Calculated properties

Compound; Space group; System; Functional; Result; measured
zinc-blende BeS; F-43m; (110) surface; r2SCAN+rVV10; surface energy 0.87 J/m^2; -
SnO2; P321; -; r2SCAN+rVV10; ΔH_f -1.90 eV/atom; SnO2 (tetragonal, P42/mnm): formation enthalpy -580.7 kJ/mol, or -2.006 eV/atom (298 K)